Relaxed structures from a DFT study of BCl3 adsorbed on fluorinated MgO(111), with 13.1 bridging F per nm²

They can include metastable forms and reference structures, such as a clean host or a free molecule. Learned potentials proposed many of the starting structures, and made any amorphous part.

A slab (BCl3F24Mg36O24), relaxed in r2SCAN+rVV10 with the first 24 atoms held:
88
Lattice="10.2758 0 0 -5.1379 8.8991 0 0 0 28" pbc="T T F"
F 3.424 0.003 5
F 8.561 0.003 5
F 0.855 1.486 5
F 5.992 1.486 5
F -1.715 2.969 5
F 3.424 2.969 5
F 0.855 4.452 5
F 5.992 4.452 5
F -1.714 5.936 5
F 3.424 5.936 5
F -4.283 7.419 5
F 0.855 7.419 5
Mg -0.002 0.003 5.961
Mg 5.136 0.003 5.961
Mg 2.567 1.486 5.961
Mg 7.705 1.486 5.961
Mg -0.002 2.969 5.961
Mg 5.136 2.969 5.961
Mg -2.571 4.452 5.961
Mg 2.567 4.452 5.961
Mg -0.002 5.936 5.961
Mg 5.136 5.936 5.961
Mg -2.571 7.419 5.961
Mg 2.567 7.419 5.961
O 1.711 0.003 7.177
O 6.849 0.003 7.177
O -0.858 1.486 7.177
O 4.28 1.486 7.177
O 1.711 2.969 7.177
O 6.849 2.969 7.177
O -0.858 4.452 7.177
O 4.28 4.453 7.177
O -3.427 5.936 7.177
O 1.711 5.936 7.177
O -0.858 7.419 7.177
O 4.28 7.419 7.177
Mg 3.423 0.002 8.388
Mg 8.561 0.003 8.389
Mg 0.855 1.486 8.389
Mg 5.992 1.486 8.388
Mg -1.714 2.969 8.388
Mg 3.424 2.969 8.388
Mg 0.855 4.452 8.389
Mg 5.992 4.452 8.388
Mg -1.715 5.936 8.389
Mg 3.423 5.936 8.388
Mg -4.283 7.419 8.389
Mg 0.855 7.419 8.389
O -0.002 0.003 9.6
O 5.136 0.003 9.6
O 2.567 1.486 9.6
O 7.706 1.486 9.6
O -0.001 2.969 9.6
O 5.136 2.969 9.598
O -2.57 4.453 9.6
O 2.567 4.453 9.6
O -0.002 5.936 9.6
O 5.136 5.936 9.6
O -2.571 7.418 9.6
O 2.567 7.419 9.6
Mg 1.71 0.002 10.817
Mg 6.849 0.003 10.818
Mg -0.857 1.486 10.816
Mg 4.279 1.484 10.813
Mg 1.711 2.969 10.818
Mg 6.852 2.969 10.813
Mg -0.857 4.453 10.816
Mg 4.279 4.455 10.813
Mg -3.427 5.935 10.818
Mg 1.71 5.936 10.816
Mg -0.858 7.418 10.816
Mg 4.28 7.42 10.816
F 3.422 0.001 11.775
F 8.561 0.004 11.777
F 0.855 1.486 11.777
F 5.991 1.49 11.774
F -1.711 2.969 11.774
F 3.428 2.97 11.774
F 5.991 4.449 11.773
F 0.856 4.453 11.777
F -1.714 5.935 11.777
F 3.422 5.938 11.774
F 0.854 7.419 11.777
F 5.992 7.418 11.777
Cl 4.28 1.496 14.733
B 5.155 3 14.723
Cl 6.895 2.994 14.72
Cl 4.29 4.51 14.72

A slab (BCl3F24Mg36O24), relaxed in r2SCAN+rVV10 with the first 24 atoms held:
88
Lattice="10.2758 0 0 -5.1379 8.8991 0 0 0 28" pbc="T T F"
F 3.424 0.003 5
F 8.561 0.003 5
F 0.855 1.486 5
F 5.992 1.486 5
F -1.715 2.969 5
F 3.424 2.969 5
F 0.855 4.452 5
F 5.992 4.452 5
F -1.714 5.936 5
F 3.424 5.936 5
F -4.283 7.419 5
F 0.855 7.419 5
Mg -0.002 0.003 5.961
Mg 5.136 0.003 5.961
Mg 2.567 1.486 5.961
Mg 7.705 1.486 5.961
Mg -0.002 2.969 5.961
Mg 5.136 2.969 5.961
Mg -2.571 4.452 5.961
Mg 2.567 4.452 5.961
Mg -0.002 5.936 5.961
Mg 5.136 5.936 5.961
Mg -2.571 7.419 5.961
Mg 2.567 7.419 5.961
O 1.711 0.003 7.177
O 6.849 0.003 7.177
O -0.858 1.486 7.177
O 4.28 1.486 7.177
O 1.711 2.969 7.177
O 6.849 2.969 7.177
O -0.858 4.452 7.176
O 4.28 4.453 7.177
O -3.427 5.936 7.177
O 1.711 5.936 7.176
O -0.859 7.419 7.177
O 4.28 7.419 7.177
Mg 3.424 0.003 8.389
Mg 8.561 0.003 8.389
Mg 0.855 1.486 8.389
Mg 5.992 1.486 8.388
Mg -1.714 2.969 8.388
Mg 3.424 2.969 8.388
Mg 0.854 4.452 8.388
Mg 5.992 4.452 8.388
Mg -1.714 5.935 8.388
Mg 3.423 5.935 8.388
Mg -4.283 7.419 8.388
Mg 0.854 7.419 8.388
O -0.001 0.002 9.601
O 5.136 0.003 9.6
O 2.568 1.487 9.599
O 7.705 1.486 9.6
O -0.002 2.969 9.6
O 5.136 2.969 9.6
O -2.57 4.452 9.599
O 2.567 4.452 9.6
O -0.002 5.936 9.6
O 5.137 5.937 9.601
O -2.572 7.419 9.601
O 2.566 7.419 9.599
Mg 1.712 0.005 10.814
Mg 6.847 0.002 10.816
Mg -0.858 1.486 10.817
Mg 4.28 1.487 10.816
Mg 1.712 2.97 10.816
Mg 6.85 2.968 10.816
Mg -0.858 4.451 10.816
Mg 4.28 4.453 10.817
Mg -3.426 5.933 10.814
Mg 1.709 5.936 10.816
Mg -0.859 7.419 10.817
Mg 4.277 7.419 10.814
F 3.423 0.005 11.773
F 8.56 0.002 11.773
F 0.856 1.487 11.773
F 5.992 1.486 11.776
F -1.714 2.968 11.777
F 3.424 2.97 11.777
F 0.854 4.452 11.776
F 5.994 4.451 11.773
F -1.714 5.934 11.773
F 3.422 5.936 11.773
F -4.284 7.418 11.784
F 0.853 7.419 11.777
Cl 10.257 0.019 14.733
Cl 5.123 5.904 14.734
Cl -2.544 7.414 14.733
B 5.991 7.412 14.724
